Task: estimate the B3LYP-D4/C-PCM result for the second transition state in the aqueous cleavage of the Si-C bond of Si(OH)2F-CH3 (a cluster model of a low-k organosilicate) by F⁻ with NH4⁺ (3 further explicit waters, etchant at 1 mol/L, its parts already together, associative path; at this point: Si-C breaks and H transfer).
Answer: d(Si–C) for the bond to the leaving group 2.438 Å and imaginary frequency (absolute value) 1337 cm-1

Task: estimate the DFT-r2SCAN result for (Hf, C)-codoped Al0.75Sc0.25N in the layered hexagonal structure (buckling fixed at zero, 2.08% cation and 2.08% anion substitution, respectively) (fully relaxed Al35Sc12HfCN47 supercell, one special quasi-random structure) (remark: not checked against measurements).
Answer: lattice parameter a 3.409 Å and c 4.280 Å

Task: estimate the DD-PBE0 on HSE06 geometries result for a nearest-neighbor N_O–N_O pair in rutile germania [P42/mnm, #136] (charge +1, spin 1/2, about C1 symmetry, nucleus: Ge with 5 O at 1.87 to 1.89 Å and 1 N at 2.08 Å, 3.11 Å from the atom with the most spin) (remark: this charge is never the stable one; the sign means little, as η is near 1).
Answer: ⁷³Ge NQCC (eQV_zz/h) 19.7 MHz

Task: estimate the PBE0-D3(BJ)//ωB97X-D3(BJ) result for the gas-phase activation of HBr by Rh(acac)(CO) to give the oxidative-addition product RhH(acac)Br(CO) (acac: acetylacetonate) (remark: the same calculation in ωB97M-V missed its lab check on transition metals' reaction enthalpies).
Answer: ΔH_rxn at 298 K -144.0 kJ mol⁻¹

Task: estimate the r2SCAN on r2SCAN+rVV10 geometries result for a free-standing (011) film of 8 cation layers cut from polar orthorhombic (Pca21) Hf0.5Zr0.5O2 (polar axis c, Hf and Zr in alternate planes, at -3% biaxial strain, with 1 × (OH⁻ added on the positive face and H⁺ added on the negative face) per 35 Å² cell) (remark: not checked against measurements; it may have no barrier to the lower form; sensitive to the arrangement of H; only metastable).
Answer: vacuum level of the positively polarized surface relative to the negatively polarized surface 1.10 eV

Task: estimate the DFT-r2SCAN result for a Zn atom (bonded to 4 O; 2.51 Å from the defect) at interstitial H (charge -1; as H on metal; nearest metals Zn at 1.7 Å, Zn at 2.0 Å, Zn at 2.4 Å, Zn at 2.5 Å and Zn at 2.9 Å) in Ga-Zn-O in the amorphous phase (Ga:Zn at. ratio 1:5) (remark: such values missed their lab check; a learned potential made the glass; usually not the lowest form at this charge).
Answer: QCC C_Q for Zn-67 -21.4 MHz and ηQ 0.86

Task: estimate the DFT-r2SCAN result for a single interstitial Ga atom in a-Ta2O5 (q = +3, average of the lowest-energy sites of the cells) (remark: this method missed its lab check; a learned potential made the glass).
Answer: nearest-neighbor distance of Ga 1.82 Å

Task: estimate the ωB97X-D3(BJ) result for the activated complex through which Ga(CH3)3 and BBr3 exchange ligands in the gas phase to form Ga(CH3)2Br and BBr2CH3 (on the S = 0 spin surface).
Answer: imaginary frequency ν‡ (absolute value) 305 cm-1 and Hirshfeld partial charge summed over the first reactant's atoms -0.05 e